Crystal; Space group; Functional; Absorption of a small sphere in water (400 to 700 nm) [μm²/μm³]; Absorption of a small sphere in water (700 to 1350 nm) [μm²/μm³]
Ga2Ru3Ge; Cmmm; r2SCAN; 14; 12
Ir2Rh3Nb3; Pmmm; r2SCAN; 7.7; 3.0